Simulation summary

| Formula | Symmetry | Case | Theory | Remark | Result |
|---|---|---|---|---|---|
| the fifth transition state in the aqueous cleavage of the Si-N bond of Si(NH2)2F-NHSiH3 (a cluster model of silicon nitride) by NH2O⁻ | - | 3 further explicit waters, etchant at 1 mol/L, associative path; at this point: Si-N breaks | ωB97M-V/SMD//B3LYP-D4 | the vibrations don't confirm a saddle | Si-N Wiberg bond order (bond to the leaving group) 0.08; intrinsic atomic orbital charge on the central Si 1.81 e; intrinsic atomic orbital charge on the leaving N -1.02 e |
| cubic Cu | Fm-3m | under uniaxial tension along [100], all other stress components relaxed | RPBE | past the first instability in r2SCAN | true tensile stress (at 40% tensile strain) 21.4 GPa; true tensile stress (at 42.5% tensile strain) 21.0 GPa |
| *NHN → *NH + *N over Rh(111) | - | - | RPBE//rev-vdW-DF2 | not checked against measurements | reaction energy (each species adsorbed separately) -1.24 eV |
| the gas-phase dissociative electron attachment e⁻ + ZrH2 → ZrH⁻ + H | - | - | r²SCAN-D4//ωB97X-D3(BJ) | not checked against measurements | thermochemical threshold energy at 0 K 2.26 eV |